DFT results

TASK on r2SCAN geometries predicts that Zr-doped ZnO (P63mc, 6.25% of Zn sites substituted, 2.6×10²¹ cm⁻³) (periodic array of neutral dopants, at the undoped r2SCAN lattice, no spin-orbit coupling) (remark: not checked against measurements) has a mean energy of the lowest Zr d level in the conduction band (above the valence band edge) of 4.46 eV, a bottom of the lowest Zr d level in the conduction band (above the valence band edge) of 4.26 eV, a top of the lowest Zr d level in the conduction band (above the valence band edge) of 4.49 eV, a filling of the lowest Zr d level in the conduction band of 0.0 % and a share on Zr of the lowest Zr d level in the conduction band of 69 %.